Simulation summary

clean RuAl(110) surface, surface Ru atom (bonded to 6 Al and 4 Ru, and to Cl of the adsorbate; level with the adsorbate-free surface's top heavy atom; one of 4 alike) beside intact adsorbed TiCl4, adsorbate coverage of 1.00 per nm² | RPBE ΔSCF on r2SCAN+rVV10 geometries (remark: its lab check passed, but had no case like this; partly dissociated, with a bond stretched by over 18%; at best metastable, as a reacted form is lower) | core-level Ru 3d5/2 binding-energy shift (relative to the substrate's own line): -0.07 eV